DFT results

Within SCAN, Bi incorporated on the Ge sublattice (BiGe) (site 2 of 3) in GeSi3 (R3) (substitution level 1/6) (remark: doubtful: it includes the strain energy of another functional's geometry) is found to have an energy of substitution of 1.72 eV.
C incorporated on the N sublattice (CN) in TiN (substitution level 1/16) was studied in DFT (LDA) (remark: doubtful: it includes the strain energy of another functional's geometry), where its energy of substitution equals 2.37 eV.
Pd substituting for Ru in Co3Ru (P63/mmc) (1 in 6) was studied in SevenNet-l3i5 (machine-learned potential), where its energy of substitution equals 0.18 eV.
Within DFT-PBE, As incorporated on the Se sublattice (AsSe) in cadmoselite (CdSe) (substitution level 1/18) is found to have an energy of substitution of 2.05 eV.
Within DFT-PBEsol, F incorporated on the O sublattice (FO) in CoPdOS (R3m) (substitution level 1/7) is found to have an energy of substitution of -0.66 eV.
Within DFT-PBE, Ga incorporated on the Al sublattice (GaAl) (site 2 of 5) in Al10CrW (P312) (substitution level 1/30) is found to have an energy of substitution of 0.41 eV.
Bi incorporated on the Te sublattice (BiTe) in Ag2Mg3Te4 (P-43m) (substitution level 1/16) was studied in DFT-PBEsol, where its energy of substitution equals 2.07 eV.
Within SCAN, Sr incorporated on the Ca sublattice (SrCa) in CaB6 (Pm-3m) (substitution level 1/8) (remark: doubtful: it includes the strain energy of another functional's geometry) is found to have an energy of substitution of -0.32 eV.
Within RPBE, Bi incorporated on the As sublattice (BiAs) (site 2 of 2) in Ga2SbAs (Pmm2) (substitution level 1/6) (remark: doubtful: it includes the strain energy of another functional's geometry) is found to have an energy of substitution of 0.74 eV.
Within DFT (r2SCAN), Ta incorporated on the Hf sublattice (TaHf) in PtHfSi (Pnma) (substitution level 1/8) is found to have an energy of substitution of 1.25 eV.
Within PBE+D3(BJ), Sn incorporated on the Ge sublattice (SnGe) (site 2 of 6) in SiGe (P3m1) (substitution level 1/18) is found to have an energy of substitution of 0.47 eV.
Within PET-OMAD-S (machine-learned potential), Ga substituting for Si (site 1 of 2) in 6R-CaSi2 (R-3m) (1 in 16) is found to have an energy of substitution of -0.23 eV.